Relaxed structures from a DFT study of F on O's site in amorphous InGaZnO4

They can include metastable forms and reference structures, such as a clean host or a free molecule. Learned potentials proposed many of the starting structures, and made any amorphous part.

A periodic cell (1 F, 24 Ga, 24 In, 95 O and 24 Zn atoms, charge -1), relaxed in r2SCAN:
168
Lattice="12.9342 0 0 0 12.9342 0 0 0 12.9342" pbc="T T T"
O 1.138 1.313 0.018
O 0.513 11.223 0.075
O 12.036 3.168 0.177
In 10.134 11.749 0.163
O 1.963 4.308 0.274
O 11.685 8.466 0.299
In 7.775 8.816 0.36
O 5.276 11.233 0.43
In 10.197 4.034 0.608
O 8.282 5.266 0.833
O 8.782 2.507 0.943
Zn 3.806 3.775 0.917
O 1.004 6.864 0.946
O 10.886 6.005 0.996
Zn 7.005 11.823 0.976
Zn 7.112 3.725 1.131
O 2.731 9.549 1.135
O 10.923 0.294 1.362
Zn 2.161 1.28 1.633
Zn 12.115 1.861 1.588
Ga 1.605 10.949 1.557
O 4.631 7.547 1.667
In 4.72 9.815 1.819
O 2.773 12.375 1.824
O 9.131 8.118 1.89
Ga 10.833 8.874 1.878
In 2.521 7.627 2.015
Zn 12.484 6.296 2.076
O 6.75 9.546 2.069
Ga 8.909 6.313 2.194
O 10.477 10.633 2.236
O 8.074 12.585 2.307
O 5.647 3.938 2.389
O 3.086 2.754 2.558
In 9.377 1.301 2.661
O 10.739 2.971 2.7
O 0.411 0.934 2.769
Zn 11.907 12.183 2.804
In 5.261 5.921 2.966
O 0.43 10.868 2.967
O 11.851 7.954 3.127
O 3.081 5.877 3.219
O 7.264 6.55 3.242
O 5.244 0.461 3.261
Zn 4.948 2.41 3.331
O 0.03 4.927 3.337
Ga 3.711 12.371 3.383
In 1.912 4.137 3.614
Zn 7.408 8.584 3.574
O 9.775 5.796 3.749
O 2.267 8.642 3.778
O 4.193 10.633 3.762
Ga 6.97 12.845 3.767
O 10.422 12.902 4.116
O 7.737 1.526 4.184
In 11.255 4.217 4.306
In 0.336 9.244 4.326
In 9.642 10.905 4.366
Ga 0.918 1.01 4.508
O 7.452 11.289 4.634
O 2.718 0.358 4.664
O 8.998 8.839 4.757
Zn 7.914 5.596 4.879
In 10.694 7.532 4.899
O 1.061 2.765 4.982
Zn 2.304 6.715 5.034
O 5.439 5.909 5.14
Ga 3.283 9.569 5.13
O 6.219 8.811 5.195
O 11.474 9.807 5.184
O 5.049 2.769 5.304
O 0.476 7.295 5.327
O 12.796 0.094 5.672
O 2.754 4.76 5.707
O 8.151 3.96 5.83
Ga 6.156 10.728 5.842
O 11.057 2.819 5.881
Ga 4.575 4.493 5.957
O 11.008 5.65 6.017
O 3.514 7.89 5.951
O 1.646 10.074 6.02
In 7.117 2.148 6.059
Ga 5.268 7.531 6.14
In 10.771 0.644 6.172
In 4.047 0.948 6.184
O 5.839 12.779 6.156
Zn 7.97 8.522 6.446
O 4.405 10.424 6.412
O 7.979 6.605 6.536
O 10.001 11.494 6.483
Zn 0.914 11.873 6.691
Ga 9.644 3.528 6.848
In 1.47 3.404 6.902
O 8.969 1.721 7.089
In 12.651 6.503 7.05
O 10.917 8.061 7.09
Ga 11.17 9.997 7.078
O 7.226 10.103 7.343
O 2.692 12.548 7.412
O 3.327 2.426 7.571
O 5.361 4.659 7.633
Zn 9.721 6.52 7.662
Ga 1.223 9.369 7.776
O 6.071 1.861 7.936
O 12.766 10.639 7.858
Zn 8.707 11.253 7.885
O 0.669 1.817 8.026
O 0.564 4.867 7.962
O 5.649 7.636 7.958
Ga 3.657 11.082 7.981
Zn 6.173 12.883 8.19
O 0.758 7.734 8.327
O 9.649 4.623 8.358
In 6.985 6.052 8.419
O 10.95 0.557 8.48
Ga 4.865 3.107 8.485
Zn 2.224 1.002 8.726
O 2.658 9.815 8.829
O 10.211 10.279 8.827
O 8.523 7.522 8.885
O 5.173 11.406 8.926
Zn 9.07 1.221 9.003
In 6.018 9.386 9.038
O 7.905 12.588 8.986
Ga 12.308 1.585 9.286
Zn 0.409 4.406 9.808
O 11.753 3.221 9.901
In 11.127 11.874 9.95
Ga 10.047 3.966 10.084
Zn 0.206 7.465 10.134
In 9.7 8.677 10.12
O 4.425 3.375 10.203
F 7.782 9.817 10.196
O 12.864 0.099 10.33
O 6.978 5.334 10.31
O 2.992 0.7 10.39
O 8.959 2.527 10.355
O 11.287 7.398 10.536
O 1.487 3.044 10.749
O 4.95 9.369 10.833
O 0.656 5.838 11.047
O 0.832 9.048 11.049
In 2.864 9.19 10.992
In 7.576 11.94 11.023
Ga 3.18 2.373 11.101
O 9.591 12.709 11.226
Zn 5.708 4.354 11.321
O 3.074 11.201 11.545
Ga 4.951 11.231 11.489
O 9.956 5.061 11.566
O 11.098 10.505 11.556
In 1.54 12.627 11.653
Zn 7.99 6.089 11.779
Zn 8.307 1.928 12.038
O 3.159 7.267 12.021
O 9.128 7.767 11.985
O 6.62 3.031 12.341
Ga 10.79 6.877 12.254
Ga 12.611 9.724 12.257
Ga 1.786 5.999 12.442
O 6.535 7.421 12.417
O 7.114 0.421 12.539
Ga 0.77 3.075 12.451
Zn 5.567 1.42 12.624
O 3.845 2.066 12.804
Ga 4.844 6.945 12.764
O 8.312 10.75 12.781
O 4.767 5.135 12.875

A periodic cell (1 F, 24 Ga, 24 In, 95 O and 24 Zn atoms, charge -1), relaxed in HSE06:
168
Lattice="12.9342 0 0 0 12.9342 0 0 0 12.9342" pbc="T T T"
O 1.158 1.315 0.005
O 0.564 11.219 0.081
In 10.116 11.764 0.146
O 12.034 3.158 0.191
O 1.94 4.323 0.268
O 11.684 8.496 0.319
In 7.781 8.821 0.365
O 5.274 11.22 0.451
In 10.202 4.051 0.579
O 8.303 5.275 0.841
O 8.804 2.526 0.939
Zn 3.777 3.783 0.9
Zn 7.002 11.855 0.948
O 10.916 5.999 0.972
O 1.024 6.866 0.956
Zn 7.121 3.746 1.128
O 2.753 9.55 1.172
O 10.898 0.277 1.368
Zn 2.134 1.277 1.646
Zn 12.078 1.861 1.611
Ga 1.625 10.947 1.575
O 4.627 7.526 1.68
In 4.734 9.807 1.829
O 2.768 12.384 1.849
O 9.138 8.104 1.876
Ga 10.829 8.88 1.899
In 2.531 7.626 2.021
Zn 12.495 6.29 2.077
O 6.745 9.509 2.07
Ga 8.891 6.314 2.212
O 10.459 10.624 2.281
O 8.036 12.626 2.303
O 5.646 3.95 2.386
O 3.066 2.77 2.558
In 9.363 1.302 2.662
O 10.721 2.956 2.723
O 0.396 0.939 2.779
Zn 11.888 12.165 2.805
In 5.252 5.915 2.978
O 0.424 10.85 2.96
O 11.845 7.945 3.137
O 3.074 5.872 3.227
O 5.239 0.471 3.284
Zn 4.927 2.426 3.33
O 0.021 4.911 3.347
O 7.255 6.535 3.255
Ga 3.717 12.373 3.392
In 1.905 4.141 3.627
Zn 7.406 8.569 3.581
O 4.182 10.63 3.749
O 9.772 5.796 3.753
O 2.259 8.631 3.779
Ga 6.965 12.854 3.783
O 10.401 12.891 4.129
O 7.741 1.525 4.203
In 11.241 4.216 4.303
In 0.335 9.237 4.323
In 9.645 10.895 4.388
Ga 0.918 1.017 4.511
O 7.455 11.295 4.638
O 2.719 0.365 4.664
O 9.005 8.832 4.757
Zn 7.926 5.586 4.891
In 10.701 7.54 4.902
O 1.083 2.762 4.993
Zn 2.313 6.719 5.037
O 5.416 5.915 5.143
Ga 3.28 9.567 5.117
O 6.226 8.809 5.202
O 11.482 9.795 5.185
O 5.05 2.779 5.304
O 0.485 7.301 5.335
O 12.794 0.109 5.676
O 2.751 4.757 5.712
O 8.16 3.949 5.843
Ga 6.164 10.726 5.846
O 11.05 2.814 5.865
O 3.52 7.898 5.946
Ga 4.567 4.496 5.96
O 11.02 5.668 6.003
O 1.65 10.07 6.009
In 7.122 2.155 6.059
Ga 5.268 7.537 6.143
O 5.824 12.778 6.148
In 10.769 0.635 6.166
In 4.051 0.954 6.168
Zn 7.967 8.514 6.438
O 4.407 10.422 6.388
O 7.949 6.595 6.548
O 10.013 11.474 6.496
Zn 0.906 11.863 6.674
In 1.475 3.401 6.905
Ga 9.648 3.493 6.852
In 12.659 6.5 7.038
O 8.977 1.698 7.081
O 10.904 8.058 7.083
Ga 11.178 9.982 7.081
O 7.231 10.099 7.342
O 2.69 12.545 7.391
O 3.333 2.418 7.553
O 5.348 4.664 7.635
Zn 9.716 6.475 7.629
Ga 1.226 9.36 7.76
O 12.774 10.624 7.838
O 6.074 1.865 7.912
O 0.565 4.867 7.943
Ga 3.647 11.076 7.947
Zn 8.721 11.23 7.907
O 0.678 1.836 8.044
O 5.654 7.663 7.958
Zn 6.183 12.879 8.173
O 9.693 4.588 8.348
O 0.73 7.74 8.318
In 6.959 6.077 8.431
O 10.961 0.552 8.487
Ga 4.866 3.102 8.468
Zn 2.231 0.989 8.707
O 2.657 9.812 8.809
O 8.552 7.46 8.883
O 10.233 10.267 8.855
O 5.16 11.403 8.878
Zn 9.078 1.202 9.006
In 5.997 9.417 9.031
O 7.904 12.578 8.979
Ga 12.316 1.579 9.296
Zn 0.424 4.407 9.798
O 11.768 3.213 9.918
In 11.121 11.879 9.967
Ga 10.062 3.954 10.083
Zn 0.212 7.484 10.139
In 9.692 8.639 10.09
O 4.43 3.342 10.185
F 7.783 9.78 10.163
O 12.865 0.089 10.334
O 8.975 2.519 10.349
O 6.945 5.363 10.309
O 2.968 0.703 10.387
O 11.299 7.432 10.572
O 1.488 3.056 10.761
O 4.939 9.359 10.815
O 0.702 5.854 11.017
In 2.867 9.206 10.98
In 7.541 11.935 11.014
Ga 3.169 2.37 11.093
O 0.846 9.055 11.069
O 9.564 12.684 11.208
Zn 5.683 4.357 11.307
O 3.092 11.205 11.536
Ga 4.972 11.21 11.506
O 9.944 5.061 11.553
O 11.143 10.568 11.602
In 1.548 12.623 11.653
Zn 7.992 6.1 11.768
Zn 8.304 1.948 12.038
O 3.164 7.291 12.031
O 9.125 7.784 11.976
O 6.631 3.062 12.338
Ga 10.787 6.919 12.277
Ga 12.629 9.74 12.275
Ga 1.792 6.014 12.436
O 6.536 7.428 12.445
O 7.116 0.441 12.52
Ga 0.765 3.073 12.457
Zn 5.578 1.455 12.6
O 3.853 2.085 12.784
Ga 4.844 6.948 12.77
O 8.313 10.752 12.794
O 4.739 5.143 12.853

A periodic cell (24 Ga, 24 In, 96 O and 24 Zn atoms), relaxed in r2SCAN:
168
Lattice="12.9342 0 0 0 12.9342 0 0 0 12.9342" pbc="T T T"
O 1.067 1.394 0.103
O 12.019 3.245 0.2
O 0.437 11.281 0.153
O 1.979 4.384 0.258
O 11.569 8.615 0.253
In 7.741 8.692 0.287
In 10.133 11.828 0.267
In 10.176 4.114 0.615
O 5.223 11.297 0.583
O 8.849 2.484 0.925
Zn 3.812 3.754 0.926
O 10.938 6.065 0.94
O 0.968 6.939 0.909
O 8.303 5.159 1.008
Zn 7.145 3.588 1.149
O 2.678 9.527 1.108
Zn 7.036 11.428 1.211
O 10.969 0.337 1.46
Zn 12.121 1.931 1.616
O 4.636 7.511 1.587
Ga 1.571 10.936 1.582
Zn 2.15 1.304 1.679
In 4.643 9.757 1.843
O 2.723 12.382 1.839
O 9.099 8.088 1.861
Ga 10.779 8.891 1.893
In 2.521 7.59 2.003
O 6.717 9.532 1.983
Zn 12.482 6.322 2.07
O 7.924 12.791 2.115
Ga 8.838 6.308 2.291
O 10.437 10.663 2.275
O 5.652 3.885 2.367
O 3.049 2.789 2.587
In 9.4 1.358 2.676
O 10.733 3.038 2.719
O 0.403 0.967 2.811
In 5.268 5.876 2.909
Zn 11.954 12.217 2.856
O 0.433 10.85 3.026
O 11.846 7.979 3.122
O 3.096 5.859 3.18
O 5.177 0.502 3.342
O 0.007 4.963 3.35
O 7.215 6.606 3.277
Zn 4.894 2.44 3.373
Ga 3.674 12.37 3.39
Zn 7.347 8.628 3.566
Ga 6.94 0.019 3.681
In 1.879 4.163 3.654
O 4.199 10.647 3.731
O 2.385 8.651 3.768
O 9.732 5.851 3.86
O 10.396 12.93 4.127
O 7.765 1.579 4.18
In 11.22 4.289 4.315
In 0.421 9.174 4.325
In 9.584 10.968 4.342
Ga 0.916 1.04 4.541
O 7.42 11.386 4.524
O 8.982 8.944 4.606
O 2.688 0.318 4.72
In 10.637 7.61 4.902
O 1.044 2.784 5.03
Zn 7.713 5.615 4.981
Zn 2.557 6.717 5.018
O 5.442 5.841 5.075
O 6.168 8.94 5.117
Ga 3.405 9.542 5.151
O 0.704 7.227 5.269
O 11.584 9.631 5.295
O 5.054 2.72 5.352
O 12.785 0.081 5.67
O 2.787 4.727 5.689
Ga 6.208 10.779 5.836
O 11.033 2.888 5.864
Ga 4.605 4.463 5.948
O 8.063 4 5.956
O 3.73 7.885 5.955
O 1.68 10.038 6.044
In 7.101 2.077 6.099
O 11.077 5.854 6.1
In 10.781 0.657 6.166
In 4.07 0.86 6.216
Ga 5.538 7.546 6.185
O 5.937 12.854 6.26
O 4.411 10.576 6.371
O 10.002 11.486 6.448
O 7.474 6.816 6.525
Zn 8.218 8.637 6.466
Zn 0.993 11.874 6.61
In 1.607 3.334 6.939
Ga 9.601 3.494 6.856
In 12.921 6.334 6.914
O 10.144 8.266 7.037
O 9.008 1.677 7.069
Ga 11.085 9.977 7.065
O 7.258 10.136 7.3
O 2.69 12.501 7.475
O 3.395 2.329 7.634
O 5.267 4.665 7.66
Zn 9.791 6.478 7.81
Ga 1.192 9.399 7.772
O 12.731 10.728 7.889
Zn 8.708 11.272 7.904
O 0.705 1.801 8.034
O 0.82 4.869 8.012
Ga 3.682 11.028 8.009
O 6.197 1.904 8.063
O 5.545 7.743 8.118
O 0.309 7.899 8.21
O 9.784 4.597 8.323
Zn 6.184 12.93 8.376
O 11 0.521 8.505
Ga 4.908 3.086 8.539
In 6.782 6.06 8.464
Zn 2.219 0.931 8.798
O 2.639 9.755 8.843
O 10.248 10.292 8.818
Zn 9.118 1.229 9.002
O 5.174 11.402 8.962
O 7.985 12.6 9.05
O 8.521 7.106 9.178
In 6.056 9.441 9.174
Ga 12.325 1.625 9.282
In 11.616 11.666 9.612
Zn 0.44 4.442 9.833
O 11.8 3.254 9.906
Ga 10.087 3.989 10.076
Zn 0.112 7.564 10.098
In 9.527 8.716 10.068
O 6.914 5.096 10.248
O 7.773 9.862 10.214
O 0.047 0.144 10.282
O 8.998 2.565 10.306
O 4.457 3.32 10.261
O 2.964 0.701 10.486
O 11.209 7.549 10.522
O 1.474 3.078 10.791
O 0.624 5.948 10.994
O 0.746 9.174 11
O 4.888 9.556 10.994
In 7.838 11.766 11.01
Ga 3.153 2.397 11.139
In 2.807 9.213 11.056
Zn 8.05 6.216 11.283
O 5.944 12.64 11.321
Zn 5.824 4.128 11.433
O 9.933 5.113 11.526
O 11.112 10.839 11.499
O 2.906 11.223 11.676
Ga 4.732 11.3 11.719
O 9.234 0.125 11.755
In 1.478 12.716 11.775
Zn 8.486 1.88 12.035
O 3.163 7.249 11.972
O 9.101 7.751 11.964
Ga 10.773 6.94 12.232
O 6.504 7.386 12.21
Ga 12.517 9.853 12.232
Zn 5.46 1.205 12.349
O 6.673 2.65 12.395
Ga 1.739 6.054 12.41
Ga 0.755 3.151 12.492
Ga 4.859 6.864 12.689
O 3.826 2.05 12.835
O 4.875 5.056 12.888
O 8.334 10.691 12.862
